formula	space group	case	theory	remark	result
Sn<sub>4</sub>CdMgO<sub>6</sub>	Pm	-2% (001) biaxial strain	rev-vdW-DF2	-	energy relative to the unstrained cell 2.115 meV/atom; mean in-plane stress, positive in tension -0.796 GPa
Cr3Ni	Pm-3n	+1% biaxial strain in the (001) plane, other dimensions held	PET-OMat-S (machine-learned potential)	-	energy relative to the unstrained cell 3.397 meV/atom; mean in-plane stress, positive in tension 4.705 GPa
ZnNiY<sub>2</sub>	P2<sub>1</sub>/m	[001] axis strained by +1.6%, remaining dimensions unchanged	MACE-MPA-0 (machine-learned potential)	-	energy relative to the unstrained cell 1.270 meV/atom; uniaxial stress, positive in tension 1.151 GPa
Ga<sub>4</sub>SbAs<sub>3</sub>	Cm	-1.5% [001] uniaxial strain	GFN1-xTB (tight binding)	-	energy relative to the unstrained cell 1.331 meV/atom; uniaxial stress, positive in tension -1.117 GPa
stannite Cu2CdGeSe4	I-42m	+2% biaxial strain in the (001) plane	PBEsol	-	energy relative to the unstrained cell 3.485 meV/atom
AgMg<sub>2</sub>F<sub>5</sub>	Cmcm	-2% (001) biaxial strain	r2SCAN	-	energy relative to the unstrained cell 4.275 meV/atom; mean in-plane stress, positive in tension -2.810 GPa
CoTaTi	Fmmm	+4.5% (010) biaxial strain	PET-MAD-S 1.6 (machine-learned potential)	-	energy relative to the unstrained cell 34.70 meV/atom; mean in-plane stress, positive in tension 8.246 GPa
CH2ClI	Pna21	-0.5% biaxial strain in the (001) plane	PET-OMat-S+D3(BJ) (machine-learned potential)	-	energy relative to the unstrained cell 0.035 meV/atom; mean in-plane stress, positive in tension -0.055 GPa
Ti3NiS6	R-3	+1.6% biaxial strain in the (0001) plane, other dimensions held	GFN1-xTB (tight binding)	doubtful: it relaxed to a cell whose proportions differ from the given one's by over 8%	energy relative to the unstrained cell 5.132 meV/atom; mean in-plane stress, positive in tension 2.177 GPa
Al<sub>2</sub>In<sub>3</sub>P<sub>5</sub>	C2/m	+1.2% (001) biaxial strain	PET-OMat-S (machine-learned potential)	-	energy relative to the unstrained cell 2.513 meV/atom; mean in-plane stress, positive in tension 1.745 GPa
Pt3AuZn4	P4/mmm	+1.5% uniaxial strain along [100]	MACE-MPA-0 (machine-learned potential)	-	energy relative to the unstrained cell 1.300 meV/atom; uniaxial stress, positive in tension 1.766 GPa
La8P3NS3	R-3m	+2% biaxial strain in the (10-10) plane	PET-OMat-S (machine-learned potential)	-	energy relative to the unstrained cell 8.720 meV/atom; mean in-plane stress, positive in tension 2.321 GPa
PbGeSi	P-3m1	-1.2% (0001) biaxial strain	PET-MAD-S 1.6 (machine-learned potential)	-	energy relative to the unstrained cell 2.471 meV/atom; mean in-plane stress, positive in tension -1.259 GPa
Pb4Ge3Sn	Cmm2	+2% biaxial strain in the (100) plane	PET-OMat-S (machine-learned potential)	doubtful: it relaxed to a cell whose proportions differ from the given one's by over 8%	energy relative to the unstrained cell 4.471 meV/atom; mean in-plane stress, positive in tension 1.003 GPa
In<sub>2</sub>CdSiO<sub>6</sub>	R3	[0001] axis strained by +4.5%, remaining dimensions unchanged	PBEsol	-	energy relative to the unstrained cell 15.89 meV/atom; uniaxial stress, positive in tension 10.19 GPa
Nb5B6	Cmmm	-0.8% biaxial strain in the (100) plane	PET-OMAD-S (machine-learned potential)	-	energy relative to the unstrained cell 2.169 meV/atom; mean in-plane stress, positive in tension -4.206 GPa
PtMnLaGe<sub>2</sub>	I-4m2	(001) plane strained biaxially by -3%, remaining dimensions unchanged	PET-OMat-S (machine-learned potential)	-	energy relative to the unstrained cell 17.11 meV/atom; mean in-plane stress, positive in tension -5.487 GPa
LiSb3O4Br2	Amm2	+2% biaxial strain in the (100) plane, other dimensions held	MACE-MPA-0 (machine-learned potential)	-	energy relative to the unstrained cell 4.341 meV/atom; mean in-plane stress, positive in tension 1.762 GPa
antiperovskite Ba3SnO	Pm-3m	+3% biaxial strain in the (001) plane, other dimensions held	WC	-	energy relative to the unstrained cell 17.26 meV/atom; mean in-plane stress, positive in tension 2.746 GPa
dicalcium stannate	Pbam	(100) plane strained biaxially by +3%, remaining dimensions unchanged	r2SCAN	doubtful: two programs disagree under PBEsol	energy relative to the unstrained cell 20.75 meV/atom
tantalum diarsenide	C2/m	+2% (001) biaxial strain	MS-B86bl	-	energy relative to the unstrained cell 12.98 meV/atom; mean in-plane stress, positive in tension 5.653 GPa
Bi<sub>2</sub>TeO<sub>6</sub>	Cmce	-1% (100) biaxial strain	GAM	-	energy relative to the unstrained cell 2.310 meV/atom; mean in-plane stress, positive in tension -2.249 GPa
AlGa<sub>6</sub>AsSb<sub>6</sub>	R3m	+2% (0001) biaxial strain	PET-OMAD-S (machine-learned potential)	-	energy relative to the unstrained cell 7.322 meV/atom; mean in-plane stress, positive in tension 2.025 GPa
ZnCdSSe	P6<sub>3</sub>mc	+2% (10-10) biaxial strain	PET-OMAD-S+D3(BJ) (machine-learned potential)	-	energy relative to the unstrained cell 5.308 meV/atom; mean in-plane stress, positive in tension 1.889 GPa